First-principles data

crystal	space group	system	functional	remark	result
MgCdZnO$_3$	P6$_3$mc	-	r²SCAN	-	length of lattice vector a 3.334 Å; c-axis length 16.47 Å
In$_2$PAs	P3m1	-	r²SCAN	-	length of lattice vector a 4.238 Å; c-axis length 27.86 Å
Zr$_2$RhNi$_6$	C2/m	-	r²SCAN	-	length of lattice vector a 4.628 Å; lattice parameter b 8.477 Å; c-axis length 6.301 Å; calculated density 8.927 g/cm3; average distance from each atom to its closest neighbor 2.439 Å; conventional unit cell angle β 106.4 deg
Pd$_3$Se$_8$	R$\bar{3}$	-	r²SCAN	-	length of lattice vector a 8.877 Å; c-axis length 10.41 Å
Bi$_2$Si$_3$O$_9$	P6$_3$/m	H incorporated on the O sublattice (next to 2 Si), site fraction 1/18	r²SCAN	-	length of lattice vector a 6.842 Å; c-axis length 9.555 Å; ⟨d⟩ from the doped site to its 2 NNs 1.702 Å; relative variation of the volume per atom 1.023 %
Pt$_3$B$_2$	R$\bar{3}$c	C incorporated on the B sublattice, site fraction 1/16	r²SCAN	-	length of lattice vector a 5.923 Å; c-axis length 12.11 Å; ⟨d⟩ from the doped site to its 7 NNs 2.265 Å; relative variation of the volume per atom -0.084 %
KCa$_2$O$_6$I	R3	-	r²SCAN	-	length of lattice vector a 5.796 Å; c-axis length 15.37 Å
ZnAl$_2$Te$_4$ (zinc aluminum telluride)	P$\bar{4}$2m	-	r²SCAN	-	length of lattice vector a 5.945 Å; c-axis length 6.099 Å
Ba3Y4O9	R3	Sb substituting for Y (site 3 of 4), 1 in 8	GGA-PBEsol	-	length of lattice vector a 6.066 Å; c-axis length 25.40 Å; ⟨d⟩ from the doped site to its 6 NNs 2.459 Å; relative variation of the volume per atom 1.069 %
Zr$_2$NiS$_4$	Cm	-	r²SCAN	-	length of lattice vector a 13.24 Å; lattice parameter b 3.688 Å; c-axis length 6.315 Å
ZrMoSi	Pnma	Au substituting for Mo, 12.5% Au	r²SCAN	-	length of lattice vector a 6.964 Å; lattice parameter b 3.581 Å; c-axis length 8.168 Å; ⟨d⟩ from the doped site to its 6 NNs 2.722 Å; relative variation of the volume per atom 0.619 %
Ge$_2$SSe	Pmn2$_1$	Cl incorporated on the S sublattice, x_Cl = 25%	r2SCAN+rVV10	-	length of lattice vector a 3.696 Å; lattice parameter b 10.77 Å; c-axis length 4.469 Å; ⟨d⟩ from the doped site to its 3 NNs 2.812 Å; relative variation of the volume per atom -0.256 %
NbCo$_5$Al$_4$	P4/mmm	Cu incorporated on the Co sublattice (site 2 of 3), site fraction 1/20	r²SCAN	-	length of lattice vector a 2.795 Å; c-axis length 15.13 Å; ⟨d⟩ from the doped site to its 13 NNs 2.682 Å; relative variation of the volume per atom 0.443 %
VPd$_3$	Pm$\bar{3}$m	Pb incorporated on the vanadium sublattice, x_Pb = 12.5%	GGA-PBEsol	not the ground state	length of lattice vector a 3.863 Å; ⟨d⟩ from the doped site to its 12 NNs 2.820 Å; relative variation of the volume per atom 1.998 %
CaGa$_4$	C2/m	-	r²SCAN	-	length of lattice vector a 6.146 Å; lattice parameter b 6.080 Å; c-axis length 6.070 Å; calculated density 5.340 g/cm3; average distance from each atom to its closest neighbor 2.655 Å; conventional unit cell angle β 119.0 deg
Mg3Au2Zn2	Cmmm	-	r²SCAN	-	length of lattice vector a 4.066 Å; lattice parameter b 19.10 Å; c-axis length 3.085 Å; calculated density 8.287 g/cm3; average distance from each atom to its closest neighbor 2.671 Å; minimum atomic pair distance r$_{min}$ 2.437 Å
Fe$_3$Co$_3$Ni$_2$	Fmmm	-	GGA-PBEsol	-	length of lattice vector a 6.929 Å; lattice parameter b 7.018 Å; c-axis length 7.045 Å; calculated density 8.952 g/cm3; average distance from each atom to its closest neighbor 2.466 Å; mean bond length at the Ni site for 12-fold coordination 2.474 Å
Ca2Ru2O7	I41/amd	Cl substituting for O (next to 4 Ca), 1 in 28	r²SCAN	-	length of lattice vector a 7.245 Å; c-axis length 10.29 Å; ⟨d⟩ from the doped site to its 4 NNs 2.509 Å; relative variation of the volume per atom 2.900 %
MgZnS$_2$	Pmc2$_1$	-	HSE	-	length of lattice vector a 3.920 Å; lattice parameter b 6.808 Å; c-axis length 6.374 Å; calculated density 3.002 g/cm3; average distance from each atom to its closest neighbor 2.373 Å; minimum atomic pair distance r$_{min}$ 2.348 Å
V$_2$CoNi$_2$Si$_4$	P3m1	Cu incorporated on the Ni sublattice (next to 2 Si and 6 V), site fraction 1/8	GGA-PBEsol	-	length of lattice vector a 3.746 Å; c-axis length 9.809 Å; ⟨d⟩ from the doped site to its 8 NNs 2.438 Å; relative variation of the volume per atom 0.251 %
PbSnSSe	R3m	-	HSE	-	length of lattice vector a 4.231 Å; c-axis length 41.95 Å; calculated density 6.695 g/cm3; average distance from each atom to its closest neighbor 2.911 Å; minimum atomic pair distance r$_{min}$ 2.843 Å
CaMn$_7$O$_{12}$	Im$\bar{3}$	F incorporated on the O sublattice, x_F = 4.17%	r²SCAN	not the ground state	length of lattice vector a 7.393 Å; ⟨d⟩ from the doped site to its 3 NNs 2.055 Å; relative variation of the volume per atom 1.436 %
Li2BeSi	Imm2	-	GGA-PBEsol	-	length of lattice vector a 4.054 Å; lattice parameter b 4.055 Å; c-axis length 5.732 Å; calculated density 1.796 g/cm3; average distance from each atom to its closest neighbor 2.482 Å; mean bond length at the Si site for 8-fold coordination 2.483 Å
CaMgAg$_5$	I$\bar{4}$m2	-	r²SCAN	-	length of lattice vector a 7.163 Å; c-axis length 5.398 Å; calculated density 7.238 g/cm3; average distance from each atom to its closest neighbor 2.810 Å; minimum atomic pair distance r$_{min}$ 2.699 Å
Y$_3$ZnAl$_2$	P4/mmm	Ga incorporated on the Al sublattice, site fraction 1/8	r²SCAN	-	length of lattice vector a 3.563 Å; c-axis length 10.90 Å; ⟨d⟩ from the doped site to its 8 NNs 3.108 Å; relative variation of the volume per atom -0.207 %
PdNi$_3$B$_2$	Fmm2	-	r²SCAN	-	length of lattice vector a 4.389 Å; lattice parameter b 7.208 Å; c-axis length 7.115 Å; calculated density 8.974 g/cm3; average distance from each atom to its closest neighbor 2.142 Å; minimum atomic pair distance r$_{min}$ 2.119 Å
GeSi$_5$	P2/c	-	GGA-PBEsol	-	length of lattice vector a 5.478 Å; lattice parameter b 5.478 Å; c-axis length 8.660 Å; calculated density 2.870 g/cm3; average distance from each atom to its closest neighbor 2.363 Å; conventional unit cell angle β 108.4 deg
In$_2$Ga$_4$P$_3$As$_3$	P1	-	r²SCAN	-	length of lattice vector a 4.013 Å; lattice parameter b 6.634 Å; c-axis length 10.68 Å
graphite (carbon)	P6$_3$/mmc	substitutional Cl atom (site 2 of 2), x_Cl = 2.78%	r2SCAN+rVV10	doubtful: the cells may differ in a second way, such as a distortion that only some of them made, so their differences needn't come from the stated change	length of lattice vector a 2.470 Å; c-axis length 6.940 Å; ⟨d⟩ from the doped site to its 3 NNs 1.791 Å; relative variation of the volume per atom 5.198 %
Cd$_3$HgZn$_3$Te$_7$	Cm	Al incorporated on the Zn sublattice (site 2 of 3), site fraction 1/9	r²SCAN	-	length of lattice vector a 14.98 Å; lattice parameter b 4.521 Å; c-axis length 13.54 Å; ⟨d⟩ from the doped site to its 4 NNs 2.663 Å; relative variation of the volume per atom 1.046 %
In$_4$P$_2$AsSb	P3m1	Ge incorporated on the In sublattice (next to 3 P and 1 Sb), site fraction 1/16	r²SCAN	-	length of lattice vector a 4.316 Å; c-axis length 14.12 Å; ⟨d⟩ from the doped site to its 4 NNs 2.564 Å; relative variation of the volume per atom -0.719 %
ScWF6	Fm-3m	Nb substituting for W, 1 in 4	r²SCAN	doubtful: a missing or small moment may come from starting with too little spin, or none	length of lattice vector a 8.129 Å; ⟨d⟩ from the doped site to its 6 NNs 2.025 Å; relative variation of the volume per atom 0.326 %